First-principles data

Si on La's site next to interstitial H in hexagonal La2O3 (P-3m1) (charge +1, spin 1/2, about C1 symmetry, nucleus: La with 7 O at 2.33 to 2.80 Å and 1 H at 2.79 Å, with the most spin) was studied in r²SCAN on HSE06 geometries (remark: hardly checked against measurements for such a metal; this charge is never the stable one; probably depends on the cell's size; the orbital term is left out, and may be large; the isotropic part lacks core polarization), where its isotropic ¹³⁹La hyperfine coupling a equals 71.7 MHz and its axial ¹³⁹La hyperfine coupling b (A∥ = a + 2b) equals 11.7 MHz.